{"compound": "In2Ga2PSb3", "space_group": "P-4m2", "method": "TPSS", "calculated energy gap [eV]": 0.00}
{"compound": "La2Ti2HfZrPt4", "space_group": "C222", "system": "on the lattice of La2Sc2HfZrPt4", "method": "HSEsol+SOC", "calculated energy gap [eV]": 0.00}